- LiMg2GaTe4 (space group Pc): r2SCAN+rVV10 ΔH_f -0.9 eV per atom
- PbAl2O(BO3)2 (space group R-3c): r2SCAN meta-GGA ΔH_f -2.7 eV per atom
- Hg2SbF6 (space group P-1): r2SCAN+rVV10 ΔH_f -2.0 eV per atom
- W5Ge3 (space group P4/nmm): r2SCAN meta-GGA ΔH_f 0.1 eV per atom
- Co3PtAl4 (space group R-3m): r2SCAN meta-GGA ΔH_f -0.7 eV per atom
- Lu3CuO6 (space group P-1): r2SCAN+U+rVV10 ΔH_f -3.1 eV per atom
- ordered Ga0.2Al0.8P (space group P21): r2SCAN meta-GGA ΔH_f -0.7 eV per atom
- KCuZrTe3 (space group Cmcm): r2SCAN+rVV10 ΔH_f -0.9 eV per atom
- Cs3Al2H3F6 (space group P63/mmc): r2SCAN+rVV10 ΔH_f -2.5 eV per atom
- AlPaBr6Cl2 (space group C2): r2SCAN meta-GGA ΔH_f -1.6 eV per atom
- Mg2Sc2Zr6C3N7 (space group Cmmm): r2SCAN meta-GGA ΔH_f -1.6 eV per atom
- Ni3InAs (space group P-6m2): r2SCAN meta-GGA ΔH_f -0.2 eV per atom
- GdAg16Cd7InSn7Te16Se16 (space group Cmm2): r2SCAN+rVV10 ΔH_f -0.3 eV per atom
- Li18Cd11Sn9SbHS39 (space group P1): r2SCAN meta-GGA ΔH_f -0.9 eV per atom
- SnGe20Si11 (space group I-42m): r2SCAN meta-GGA ΔH_f 0.0 eV per atom
- Ti2BiO (space group Immm): r2SCAN meta-GGA ΔH_f -1.4 eV per atom